r2SCAN meta-GGA run on TaN, (11-20) film, about 7 Å thick, with W for the outermost Ta finished: DOS within ~0.2 eV of EF = 0.503 states/eV per atom
DFT (PBE) run on ZrTiSi2 [Pmc21], (010) surface, 15.4 Å film finished: DOS within ~0.2 eV of EF = 0.632 states/eV per atom
PBE+D3(BJ) run on MgPb [Pmma], (100) surface, 8.0 Å film (remark: doubtful) finished: DOS within ~0.2 eV of EF = 0.601 states/eV per atom
DFT-LDA run on TaNiAl2 intermetallic [#119], (100) slab, 5.7 Å thin film finished: DOS within ~0.2 eV of EF = 0.742 states/eV per atom